First-principles data

Compound & Symmetry & Case & Method & Remark & Result \\
\hline
trigonal Zr$_3$Re$_8$Al & P3m1 & - & LDA & - & density of states within about 0.4 eV of the Fermi energy 0.771 states/eV per atom \\
rhombohedral VTa$_3$NbC$_5$ & R3m & - & r2SCAN-L & - & density of states within about 0.4 eV of the Fermi energy 0.397 states/eV per atom \\
tetragonal WPt$_9$Cu$_2$ & P4/mmm & - & HISS & - & density of states within about 0.4 eV of the Fermi energy 0.569 states/eV per atom \\
orthorhombic Hf$_{10}$MoGe$_5$ & Amm2 & two widely spaced dopants & HSE06 & - & density of states within about 0.4 eV of the Fermi energy 0.500 states/eV per atom \\
monoclinic Ca$_3$Pd$_7$Ag$_2$ & C2/m & - & MGGAC & - & density of states within about 0.4 eV of the Fermi energy 0.424 states/eV per atom \\
hexagonal BaPtZn & P6$_3$/mmc & Sr$_{Ba}$ defect, substitution level 1/8 & HSE06 & doubtful & density of states within about 0.4 eV of the Fermi energy 0.316 states/eV per atom \\
La2Pt4Ga3Si & C222 & neutral Ga vacancy (5-fold site), 30-atom cell & r2SCAN & - & density of states within about 0.4 eV of the Fermi energy 0.483 states/eV per atom \\
tetragonal BaZnAl$_3$ & I4mm & - & r2SCAN+SOC & - & density of states within about 0.4 eV of the Fermi energy 0.341 states/eV per atom \\
tetragonal ordered W$_{0.75}$Mo$_{0.25}$ & I4/mmm & V$_{Mo}^{×}$ defect, 32-atom supercell & PBEsol & - & density of states within about 0.4 eV of the Fermi energy 0.539 states/eV per atom \\
hexagonal Sc$_6$NiGa$_2$ & P$\bar{6}$2m & Ni$_{Sc}^{×}$ defect (13-fold site), 27-atom supercell & PBEsol & - & density of states within about 0.4 eV of the Fermi energy 1.198 states/eV per atom; spin polarization near E$_F$ 2.47 %; maximum local spin moment 0.123 μB \\
tetragonal Rh$_4$CuZn$_3$ & I4/mmm & V$_{Zn}^{×}$ defect (site 2 of 2), 32-atom supercell & rev-vdW-DF2 & - & density of states within about 0.4 eV of the Fermi energy 1.200 states/eV per atom \\
trigonal BaScV$_2$O$_8$ & P$\bar{3}$m1 & Ba$_{i}^{×}$ defect, 36-atom supercell & r2SCAN+rVV10 & - & density of states within about 0.4 eV of the Fermi energy 0.469 states/eV per atom; spin polarization near E$_F$ -18.17 %; net μ$_{spin}$ per cell 0.954 μB; maximum local spin moment 0.107 μB \\
SrCuBi & R3m & Ag substituting for Cu (7-fold site), 1 in 8 & r2SCAN & - & density of states within about 0.4 eV of the Fermi energy 0.173 states/eV per atom \\
Zr$_3$AlC$_2$ MAX phase & P6$_3$/mmc & Pb$_{Zr}$ defect (6-fold site), substitution level 1/18 & HSE06 & - & density of states within about 0.4 eV of the Fermi energy 0.243 states/eV per atom \\
tetragonal NiCu$_6$Al & P4/mmm & Ag$_{Cu}$ defect (next to 2 Al, 8 Cu and 2 Ni), substitution level 1/24 & SG4 & - & density of states within about 0.4 eV of the Fermi energy 0.385 states/eV per atom \\
tetragonal La$_5$Pd$_2$Au & I4/mcm & Pd$_{Au}^{×}$ defect, 32-atom supercell & r2SCAN & - & density of states within about 0.4 eV of the Fermi energy 1.060 states/eV per atom \\
rhombohedral ScZrN$_2$ & R$\bar{3}$m & C$_{N}$ defect, substitution level 1/14 & r2SCAN & - & density of states within about 0.4 eV of the Fermi energy 0.218 states/eV per atom \\
tetragonal Y$_2$Pd$_3$ZnSi$_4$ & P$\bar{4}$m2 & Co$_{Pd}$ defect (4-fold site), substitution level 1/12 & r2SCAN & - & density of states within about 0.4 eV of the Fermi energy 0.339 states/eV per atom \\
WMoO4 & C2/m & In substituting for Mo, 1 in 6 & r2SCAN+SOC & - & density of states within about 0.4 eV of the Fermi energy 0.332 states/eV per atom \\
Mg4Ag3Ge & R-3m & neutral Ag vacancy (14-fold site), 32-atom cell & r2SCAN & - & density of states within about 0.4 eV of the Fermi energy 0.265 states/eV per atom \\
orthorhombic TiNbWCo$_9$ & Amm2 & Ir$_{Co}$ defect (next to 8 Co, 2 Nb and 2 W), substitution level 1/18 & LDA & - & density of states within about 0.4 eV of the Fermi energy 1.086 states/eV per atom \\
tetragonal ordered LaIn$_{0.5}$Ga$_2$Al$_{1.5}$ & P$\bar{4}$m2 & Au$_{Ga}$ defect (site 1 of 3), substitution level 1/12 & mBEEF & - & density of states within about 0.4 eV of the Fermi energy 0.401 states/eV per atom \\
trigonal Nb$_3$V$_2$CN$_4$ & P3m1 & Vac$_{Nb}^{×}$ defect (site 3 of 3), 40-atom supercell & v2-sregTM & - & density of states within about 0.4 eV of the Fermi energy 0.355 states/eV per atom \\
orthorhombic Mo$_3$VTe$_8$ & Pmm2 & Vac$_{Te}^{×}$ defect (site 3 of 4), 24-atom supercell & rVV10 & - & density of states within about 0.4 eV of the Fermi energy 0.419 states/eV per atom; spin polarization near E$_F$ 0.59 %; net μ$_{spin}$ per cell 0.837 μB; maximum local spin moment 1.058 μB \\